Simulation summary

first-order saddle point on the gas-phase ligand-exchange pathway from NbBr5 + Al(C2H5)3 to Nb(C2H5)Br4 + Al(C2H5)2Br, spin multiplicity 1, reaction step 2/2
functional: ωB97X-D3(BJ)
distance between the Al and Br atoms that become bonded in the reaction: 2.33 Å
MBO of the Al–Br bond that forms in the reaction: 0.79

intermediate in the gas-phase ligand-exchange reaction TiBr4 + AlCl3 → TiBr3Cl + AlBrCl2, 2S+1 = 1, both reactant-side and product-side bonds present
functional: ωB97X-D3(BJ)
distance between the Al and Br atoms that become bonded in the reaction: 2.38 Å
MBO of the Al–Br bond that forms in the reaction: 0.71